DFT results

BAs (F-43m), (111)[11-2] shear at a constant hydrostatic pressure of 4 GPa, other stress components relaxed, stress and strain relative to the hydrostatic state
functional: r2SCAN
interatomic distance of the most elongated B-As neighbor pair at 17.5% applied shear strain: 2.086 Å
interatomic distance of the most elongated B-As neighbor pair at 21% applied shear strain: 2.097 Å
interatomic distance of the most elongated B-As neighbor pair at 24.5% applied shear strain: 2.110 Å
interatomic distance of the most elongated B-As neighbor pair at 28% applied shear strain: 2.123 Å
interatomic distance of the most elongated B-As neighbor pair at 31.5% applied shear strain: 2.138 Å
interatomic distance of the most elongated B-As neighbor pair at 35% applied shear strain: 2.153 Å